DFT results

r²SCAN+rVV10 on rescaled r²SCAN geometries predicts that F_i diffusion in cubic Al2Pt (Fm-3m, cubic) (remark: not checked against measurements; the lowest interstitial has a host atom off its site, which may take a high barrier to reach; in the undisturbed crystal it would dissolve less, bind to vacancies more strongly and perhaps move faster; an unconverged hop may be higher; reaching this path from the most stable site may cost more) has a migration barrier for diffusion in three dimensions (without zero-point energy) of 0.85 eV and a migration barrier for diffusion in three dimensions (with zero-point energy from r2SCAN) of 0.83 eV.